| Formula | System | Method | Lattice thermal conductivity [W/(m K)] | Isotopically pure lattice thermal conductivity [W/(m K)] | Lattice thermal conductivity in 100 nm grains [W/(m K)] | Lattice thermal diffusivity [mm²/s] | Isochoric heat capacity [MJ/(m³ K)] | Heat capacity weighted anharmonic linewidth percent of frequency |
|---|---|---|---|---|---|---|---|---|
| half-Heusler ScAuSn | at 600 K | DFT-r2SCAN | 5.1 | 5.1 | 3.1 | 2.8 | 1.82 | 1.5 |